Calculated properties

r²SCAN run on PrRu2P2 (space group I4/mmm) finished: mean on site force constant (Pr) = 81 N/m, mean on site force constant (Ru) = 268 N/m, mean on site force constant (P) = 192 N/m
r²SCAN+rVV10 run on silicon disulfide (space group P2_1/c) finished: mean on site force constant (Si) = 316 N/m, mean on site force constant (S) = 184 N/m